Computed values

formula	case	method	remark	bond length W-H [Å]	shortest bond length W-W [Å]	longest bond length W-W [Å]	bond length W-C (to the adsorbate) [Å]
bare W(110) surface	surface W atom (bonded to H and 10 W, and to C of the adsorbate; level with the adsorbate-free surface's top heavy atom) beside reacted thiophene (split into C4H4 (on W) and S (on W)), adsorbate coverage of 0.88 per nm²	r²SCAN+rVV10	other products may be lower	2.15	2.68	3.16	2.41